Computed values

At the RPBE//rev-vdW-DF2 level, the reaction Ta(CH3)2(NH2)Cl2* → Ta(CH3)(NH2)Cl2* + CH3* on N-terminated ε-TaN(10-11) (remark: this method puts whole depositions too far uphill) shows a reaction energy (each species adsorbed separately) of -0.88 eV.
At the r2SCAN level, O_i defect in amorphous In-Zn oxide, cation ratio In:Zn = 1:3 (charge -1, with O bonded to Zn at 2.09 Å, In at 2.13 Å, Zn at 2.30 Å) (remark: a learned potential made the glass) shows a Bader charge of that O of -0.90 e.
According to ωB97M-V//r²SCAN+rVV10, the reaction O-H* + MoO2Cl2 → O-MoO2Cl* + HCl at a full inhibitor layer of (dimethylamino)trimethylsilane (bound by SiMe3(NMe2) + H* → SiC3H9* + C2H7N; 2.7 per nm²), less one molecule per cell, on OH-terminated a-WO3 (4.1 OH/nm²) as a model for tungsten native oxide (A = 1.46 nm² per cell) (remark: not checked against measurements; one patch of a glass that a learned potential made) has a transition-state energy (relative to the separated reactants) of 0.82 eV, an activation barrier (from the adsorbed state) of 1.64 eV, a shift of the transition-state energy by the inhibitor (inhibited less uninhibited surface, each at its best site) of 1.03 eV, a reaction energy (from the separated reactants to the adsorbed products) of 0.40 eV and a reaction energy (from the separated reactants to the separated products) of 0.69 eV.
At the PBE0-D3(BJ)//ωB97X-D3(BJ) level, the gas-phase dissociative electron attachment e⁻ + BF3(PMe3) → BF3⁻ + PMe3 (remark: not checked against measurements) shows a thermochemical threshold energy at 0 K of 1.22 eV.
According to rev-vdW-DF2, the reaction cyclo[C(CH2CH3)(SiI3)CHCHCHCH]* → (EtCp)* + SiI3* on Si-terminated NiSi2(111) (remark: not checked against measurements) has a reaction energy (each species adsorbed separately) of -1.16 eV.
According to ωB97M-V//ωB97X-D3(BJ), the gas-phase dissociative electron attachment e⁻ + Ti(MeCp)Br3 → Ti(MeCp)Br2 + Br⁻ (remark: not checked against measurements) has a thermochemical threshold energy at 0 K of -0.55 eV.
At the RPBE//r²SCAN+rVV10 level, the etch step CCl4(g) → CCl3 (on 2 Ru) + Cl (on 3 Ru), where the CCl3 is held only through its Cl, with no bond from its C to the surface (CCl4 breaking its C-Cl bond) on bare ruthenium (0001) facet (surface area of 1.01 nm² per cell) (remark: not checked against measurements) shows an adsorption energy before reaction (negative if bound) of 0.12 eV.
At the LAK ΔSCF on r²SCAN geometries level, an In atom (neighbours O at 2.06, 2.08, 2.12, 2.54 and 2.54 Å; H at 1.74 Å; nearest metal Zn at 3.03 Å; 1.74 Å from the defect) at interstitial H (charge -1; as H on metal; nearest metals In at 1.7 Å, In at 2.0 Å, Ga at 2.6 Å, Ga at 2.7 Å and Ga at 3.5 Å) in amorphous In-Ga-Zn oxide (In:Ga:Zn = 3:2:1) (remark: not checked against measurements; a learned potential made the glass; usually not the lowest form at this charge; without the cell's charged background, about 0.2 eV higher per unit of positive charge) shows a core-level In 3d binding-energy shift (relative to its element's mean in the defect-free film) of -0.47 eV.
According to r²SCAN+rVV10//rev-vdW-DF2, the reaction Ti(CH3)Cl3* + SiH3* → Ti(CH3)Cl2* + SiH3Cl* on Si-terminated C54-TiSi2(111) (remark: this method puts whole depositions too far uphill; a pose that displaces a surface atom is lower; a pose with a barely broken bond is lower) has a reaction energy (each species adsorbed separately) of 0.68 eV.
At the r²SCAN-D4//ωB97X-D3(BJ) level, the gas-phase dissociative ionization e⁻ + SiCl2(NMe3) → SiCl2 + NMe3⁺ + 2 e⁻ (remark: not checked against measurements) shows a thermochemical threshold energy at 0 K of 8.65 eV.
According to scalar-relativistic r²SCAN, an isolated pair of neutral Nb and Cd atoms (lowest electronic state found, spin-unrestricted) has a net number of unpaired spins (2.2 Å apart) of 5, a net number of unpaired spins (2.4 Å apart) of 5, a net number of unpaired spins (2.6 Å apart) of 5 and a net number of unpaired spins (2.8 Å apart) of 5.
At the r²SCAN+rVV10 level, a single Ir atom adsorbed on a free-standing 1H-MoS2 monolayer containing one substitutional Nb at one Mo site (at the relaxed adatom position) shows a Bader charge of Ir of 0.27 e, a Hirshfeld moment of Ir of 1.18 μB, a net spin moment of 2 μB, a shortest Ir-S distance of 2.26 Å and a shortest Ir-Nb distance of 2.72 Å.
At the ωB97X-D3(BJ) level, gaseous FeBr⁻ (quintet, anion of: iron monobromide) shows a Hirshfeld charge on the Fe atom of -0.51 e, a Hirshfeld charge on the Br atom of -0.49 e, a Hirshfeld spin population on the Fe atom of 3.90 and a Hirshfeld spin population on the Br atom of 0.10.
At the r²SCAN + T-matrix level, Pb on Al's site in α-Al2O3 (R-3c) (charge +1) (remark: not checked against measurements; the defect's scattering is probably a little low; a weak resonance can come from the cell's size) shows a resonant phonon-scattering frequency of 3.2 THz.
At the r²SCAN + Boltzmann transport with electron-phonon scattering level, Ti2ZrO (Cmmm) (axis convention c < a < b) (remark: this method missed its lab check) shows a phonon-limited resistivity at 295 K (along a) of 21.4 μΩ cm, a phonon-limited resistivity at 295 K (along b) of 31.8 μΩ cm, a phonon-limited resistivity at 295 K (along c) of 38.8 μΩ cm, a phonon-limited resistivity at 295 K (from the conductivity's mean over directions) of 28.9 μΩ cm and an electron mean free path at 295 K, as ρλ over the phonon-limited resistivity of 5.15 nm.
According to ωB97X-D3(BJ), the product complex of the gas-phase ligand exchange Co(CH2CHCH2)(CO)3 + SiH2Cl2 → CoCl(CO)3 + SiH2ClCH2CHCH2 (singlet) has a Si-C distance (bond that the reaction forms) of 1.87 Å and a Si-C Mayer bond order (bond that the reaction forms) of 1.07.
According to HSE06-D3//r²SCAN+rVV10, AlMe2(OiPr) adsorbed on Si(100)-(2×1), with one H on each dimer atom (coverage 0.85 per nm², intact) (remark: not checked against measurements; counts from the monomer, though the vapour can be largely dimers; at best metastable, as a reacted form is lower in r2SCAN+rVV10) has an adsorption energy (negative if bound) of -0.69 eV.
According to transition-state theory with Eckart tunneling on PBE0-D3(BJ)//ωB97X-D3(BJ), the formation of Rh(SiH2Cl)Cl2(PF3)2 from RhCl(PF3)2 and SiH2Cl2 by gas-phase oxidative addition (remark: the same calculation in ωB97M-V missed its lab check on rates; overstated, as the saddle lies below the reactants; may be far slower at low pressure) has a log10 of the rate constant in cm³ molecule⁻¹ s⁻¹ (100 °C, high-pressure limit) of -10.5, a log10 of the rate constant in cm³ molecule⁻¹ s⁻¹ (200 °C, high-pressure limit) of -11.6, a log10 of the rate constant in cm³ molecule⁻¹ s⁻¹ (300 °C, high-pressure limit) of -12.3 and a log10 of the rate constant in cm³ molecule⁻¹ s⁻¹ (400 °C, high-pressure limit) of -12.8.
According to r²SCAN+rVV10, the reaction CH3Cl(g) → CH3* + Cl* (dissociative adsorption) at two neighbouring top atoms (bare Si and bare Si) on otherwise H-passivated 4H-SiC(0001) (A = 0.98 nm² per surface cell) has a C-Si distance at the transition state (a bond that the reaction forms) of 3.88 Å, a Cl-Si distance at the transition state (a bond that the reaction forms) of 2.33 Å, a C-Cl distance at the transition state (a bond that the reaction breaks) of 1.95 Å and a lower bound on the transition state's imaginary frequency of 464 cm-1.
According to r2SCAN, a Zn atom (bonded to 4 O; 2.48 Å from the defect) at interstitial H (charge +1; as a hydroxyl; nearest metals Zn at 2.4 Å, Zn at 2.5 Å, Zn at 2.5 Å, In at 2.7 Å and Ga at 2.9 Å) in amorphous InGaZnO4 (remark: such values missed their lab check; a learned potential made the glass) has a quadrupole coupling C_Q of ⁶⁷Zn of -25.7 MHz and a field-gradient asymmetry η of 0.34.
According to r2SCAN, a melt-quenched Ta3SiN2 film of about 10 Å thickness between two fcc Rh(111) crystals (mean of 3 small samples, listed from the bottom up, close-packed rows parallel, the two leads aligned) (remark: this method missed its lab check; a learned potential made the glass) has a rigid work of separation (at the weakest rigid cut) of 3.58 J/m².
According to r2SCAN, a single H2O inserted into amorphous In-Ga-Zn oxide (2:3:1 cation ratio) as an intact molecule or an OH pair (at a site beside a void where it rests at charge 0 as two hydroxyls, with O bonded to Ga at 1.85 Å, Ga at 2.09 Å, and O bonded to Ga at 1.91 Å, Zn at 2.09 Å) (remark: a learned potential made the glass; not checked against measurements, and a related check on crystals missed; one site in one model) has an energy as two hydroxyls less that as the whole molecule of -0.64 eV.
At the transition-state theory on rev-vdW-DF2//r²SCAN+rVV10 level, AlCl3 adsorbed on a full inhibitor layer of butanethiol (bound by BuSH → C4H9* + S* + ½ H2; 2.7 per nm²), less one molecule per cell, on clean (110) surface of tungsten (1.48 nm² slab cell, gas phase at 10 Pa) (remark: not checked against measurements; with estimated vibrations) shows a log10 of the equilibrium fractional coverage by the intact molecule, ignoring reactions (250 °C) of 0.0.
According to rev-vdW-DF2//r²SCAN+rVV10, the reaction RuCp2 → Ru(C5H5)* + C5H5* (dissociative adsorption) on bare TiN(100) surface (A = 1.16 nm² per surface cell) (remark: r2SCAN+rVV10 missed its lab check on barriers; a barrierless path may exist; a higher saddle may lie on the way; the saddle covers only a later part of the step) has a transition-state energy (relative to the separated reactants) of 0.35 eV and a reverse barrier of 0.28 eV.